Task: estimate the r2SCAN result for orthorhombic ZrTa₂Ru₂ [Cmcm].
Answer: orbital-resolved DOS at E_F for Zr 4d (eV⁻¹ per Zr atom) 0.35, orbital-resolved DOS at E_F for Ta 5d (eV⁻¹ per Ta atom) 0.60 and orbital-resolved DOS at E_F for Ru 4d (eV⁻¹ per Ru atom) 0.56

Q: What does r2SCAN give for hexagonal V₄NiAuC₂ [P6̄m2]?
A: The mean atoms-in-molecules (AIM) basin volume for V is 9.1 Å³, the mean atoms-in-molecules (AIM) basin volume for Ni is 15.6 Å³, the mean atoms-in-molecules (AIM) basin volume for Au is 20.1 Å³ and the mean atoms-in-molecules (AIM) basin volume for C is 10.3 Å³.

Task: estimate the r2SCAN result for Ba3Zn2Ge4 [C2/m].
Answer: real part ε_1 of the complex permittivity for 633 nm light 8.1 and dielectric loss factor ε″ at 633 nm wavelength 16

Task: estimate the r2SCAN+U result for triclinic Ba₂V₃HP₆O₂₂ [P1̄].
Answer: valence band effective density of states N_v at room temperature 3.5e+20 cm^-3, splitting between the top valence band and the next same-spin band 0.13 eV and depth of the opposite-spin valence-band top below the VBM 1.85 eV

Q: What does r2SCAN give for orthorhombic BaPd₂Si [Cmcm]?
A: The Fermi-level density of states is 0.39 per eV per atom.

Q: What does r2SCAN give for Dy7Co4InGe12 [P4/m]?
A: The plasma frequency ω_p is 2.39 eV, the Fermi velocity v_F (rms) is 3.09 ×10⁵ m/s, the resistivity–mean free path product (ρλ) is 28.3 ×10⁻¹⁶ Ω m², the lowest plasma frequency ω_p is 1.56 eV, the maximum plasma frequency is 3.49 eV and the ρλ product along the best axis is 13.9 ×10⁻¹⁶ Ω m².

Task: estimate the r2SCAN+rVV10 result for orthorhombic Ba₂InAsSe₅ [Cmc2₁].
Answer: theoretical bandgap energy 1.31 eV

Task: estimate the r2SCAN result for Y2MnSi2 [C2/m].
Answer: single-crystal elastic constant C11 150 GPa, single-crystal elastic constant C12 55.3 GPa, single-crystal elastic constant C13 37.5 GPa, single-crystal elastic constant C22 182 GPa, single-crystal elastic constant C23 42.7 GPa and single-crystal elastic constant C33 190 GPa

Task: estimate the r2SCAN result for monoclinic In₅Ga₆ [C2/m].
Answer: plasma frequency ω_p 6.56 eV, Fermi velocity v_F (rms) 9.67 ×10⁵ m/s, resistivity–mean free path product (ρλ) 11.9 ×10⁻¹⁶ Ω m², lowest plasma frequency ω_p 6.01 eV, maximum plasma frequency 7.49 eV and ρλ product along the best axis 9.74 ×10⁻¹⁶ Ω m²

Task: estimate the r2SCAN+rVV10 result for monoclinic Zn₄(P₂Se₆)₃ [C2/m].
Answer: V_zz at the Zn nucleus 2.81 ×10²¹ V/m², η_Q(Zn) 0.45, magnitude of the Zn quadrupole coupling constant 8.30 MHz and frequency of the uppermost Zn NQR line 2.40 MHz

Task: estimate the r2SCAN result for triclinic ZnGa₃ON₃ [P1].
Answer: orbital-resolved DOS at E_F for Zn 3d (eV⁻¹ per Zn atom) 0.004, orbital-resolved DOS at E_F for Ga 4s (eV⁻¹ per Ga atom) 0.00, orbital-resolved DOS at E_F for Ga 4p (eV⁻¹ per Ga atom) 0.00, orbital-resolved DOS at E_F for O 2p (eV⁻¹ per O atom) 0.00 and orbital-resolved DOS at E_F for N 2p (eV⁻¹ per N atom) 0.010

Task: estimate the r2SCAN+rVV10 result for triclinic CsTlSnS₃ [P1̄].
Answer: splitting of the top two valence bands 0.28 eV